Simulation summary

With HSE06 ΔSCF on r2SCAN+rVV10 geometries, we obtain for a surface Y atom (bonded to 5 O, and to O of the adsorbate; 0.8 Å below the adsorbate-free surface's top heavy atom) beside reacted hexafluoroacetylacetone (enol) (split into C5HF6O2 (on Y) and H (on O)) on clean Y2O3(111) (bixbyite, space group Ia-3) (surface coverage 0.52 nm⁻²) (remark: its lab check passed, but had no case like this; its calibration, in a metal, may not carry over; other products may be lower; less sure for a transition metal in a compound) a binding energy Eb of the yttrium 3d5/2 level with respect to the vacuum level of the surface without adsorbates (calibrated to one measured line) of 161.36 eV.